[ωB97M-V/SMD//B3LYP-D4] intermediate in the aqueous cleavage of the Si-O bond of Si(CH3)2(OH)-OSi(OH)3 (a cluster model of a low-k organosilicate) by F⁻, 3 further explicit waters, etchant at 1 mol/L, associative path; at this point: adduct: Si-O Wiberg bond order (bond to the leaving group) = 0.68, intrinsic atomic orbital charge on the central Si = 1.70 e, intrinsic atomic orbital charge on the leaving O = -1.01 e, Si-F Wiberg bond order (new bond) = 0.39